Calculated properties

formula  space group  theory  density of electronic states at ε_F [per eV per atom]
orthorhombic Co3Ni7  Amm2  DFT-r2SCAN  0.84
orthorhombic ScHf2Cu4Ge4  Immm  DFT-r2SCAN  0.30
tetragonal MnRh2Ir  I4/mmm  DFT-r2SCAN  0.87
monoclinic NiIr5  Cm  DFT-r2SCAN  1.13